Formula, Symmetry, Theory, Remark, Formation energy from the elements [eV per atom]
NbTa5C6, P-3m1, r2SCAN-L, doubtful: it includes the strain energy of another functional's geometry, -0.7
MgBiSe2Br, C2/m, r2SCAN+D4, doubtful: it includes the strain energy of another functional's geometry, -1.1
Y4LiZn, P4/mmm, HSE06, -, -0.1
SrMg4S2O3, Cm, LDA, doubtful: it includes the strain energy of another functional's geometry, -2.3
CsCuC2, P4/mmm, LDA, -, 0.4
MgZnSe2, Pmn21, WC, -, -0.9
ScHfIrAg, F-43m, HSE06, -, -0.6
Mg3CdZn4Se8, P3m1, SCAN+rVV10, doubtful: it includes the strain energy of another functional's geometry, -1.0